Simulation summary

At the r2SCAN ΔSCF on r2SCAN+rVV10 geometries level, a surface Co atom (bonded to 9 Co, and to C and N of the adsorbate; 0.1 Å below the adsorbate-free surface's top heavy atom) beside intact adsorbed benzotriazole on bare Co(0001) (coverage 1.19 per nm²) (remark: its lab check passed, but had no case like this; about the mean of a spin-split line) shows a ΔBE(Co 2p3/2) vs. the substrate peak of -0.20 eV, an initial-state term of ΔE_B(Co 2p3/2) relative to the substrate line of -0.14 eV and a final-state (screening) contribution to the Co 2p3/2 binding energy shift from the substrate line of -0.06 eV.